Calculated properties

compound  space group  method  result
Ca₃Ac₂PuN₆  C2/m  r2SCAN shifted to the HSE06 gap  long-wavelength refractive index 2.66; high-frequency dielectric constant ε∞ 7.06; n(589 nm) 3.01; long-wavelength birefringence 0.274; Δn at 589 nm 0.541; E_onset (direct absorption, α = 1/μm) 1.83 eV
RbFeBP₂O₈(OH)  P2₁/c  r2SCAN+U shifted to the HSE06 gap  long-wavelength refractive index 1.64; high-frequency dielectric constant ε∞ 2.67; n(589 nm) 1.66; long-wavelength birefringence 0.030; Δn at 589 nm 0.036; Abbe number Vd 34
CsGeB₃O₇  Pna2₁  r2SCAN shifted to the HSE06 gap  long-wavelength refractive index 1.58; high-frequency dielectric constant ε∞ 2.50; n(589 nm) 1.59; long-wavelength birefringence 0.022; Δn at 589 nm 0.022; Abbe number Vd 73
Zn₃PBr₂Cl  Pm  r2SCAN+rVV10 shifted to the HSE06 gap  long-wavelength refractive index 2.11; high-frequency dielectric constant ε∞ 4.44; n(589 nm) 2.19; long-wavelength birefringence 0.040; Δn at 589 nm 0.052; Abbe number Vd 16